DFT results

## Ru(0001), with a quarter layer of O in hcp hollows (2×2), Si atom (bonded to N and 3 C) of intact adsorbed trimethyl(pyrrolidino)silane, coverage 0.99 per nm²
r²SCAN ΔSCF on r²SCAN+rVV10 geometries results
remark: not checked against measurements; the hole is probably overscreened in this small cell
core-level Si 2p3/2 binding-energy shift (relative to Si bonded to N and 3 C in gaseous SiMe3(NC4H8), after adding the adsorbate-free surface's work function): 0.03 eV
final-state (screening) part of the Si 2p3/2 shift (relative to Si bonded to N and 3 C in gaseous SiMe3(NC4H8), after adding the adsorbate-free surface's work function): -1.56 eV

## uncovered (111) face of CoSi2 with a terminal silicon–cobalt–silicon trilayer, Si atom (in CH3Cl2Si; bonded to C and 2 Cl, and to Co of the surface) of reacted SiMeCl3 (split into CH3Cl2Si (on Co and Si) and Cl (on Co and Si)), coverage 0.91 per nm²
r²SCAN ΔSCF on r²SCAN+rVV10 geometries results
remark: not checked against measurements; other products may be lower
core-level Si 2p3/2 binding-energy shift (relative to Si bonded to C and 3 Cl in gaseous SiMeCl3, after adding the adsorbate-free surface's work function): -2.83 eV
initial-state part of the Si 2p3/2 shift (relative to Si bonded to C and 3 Cl in gaseous SiMeCl3, after adding the adsorbate-free surface's work function): -0.12 eV
final-state (screening) part of the Si 2p3/2 shift (relative to Si bonded to C and 3 Cl in gaseous SiMeCl3, after adding the adsorbate-free surface's work function): -2.71 eV